Crystal & Symmetry & System & Theory & Cell volume per atom [Å³ per atom] \\
\hline
Cu$_{3}$O$_{2}$(BO$_{3}$) & P2$_{1}$/c, #14 & - & r²SCAN+U & 10 \\
Pt$_{2}$O$_{2}$(SeO$_{3}$) & Ibam, #72 & - & r²SCAN+rVV10 & 13 \\
YRu$_{3}$P$_{4}$ & P2$_{1}$/m, #11 & non-spin-polarized & r²SCAN+rVV10 & 15 \\
MnCrF$_{7}$ & C222$_{1}$, #20 & - & r²SCAN+U+rVV10 & 11 \\
AgFeO(SeO$_{3}$) & P$\bar{1}$, #2 & - & r²SCAN+U+rVV10 & 13 \\
La$_{2}$Fe$_{3}$Sn$_{5}$ & P2, #3 & - & r²SCAN & 24 \\
LiLuHfTaO$_{5}$N & P2$_{1}$, #4 & - & r²SCAN & 12 \\
Sm2SiO5 & P21/c & - & r²SCANh & 13 \\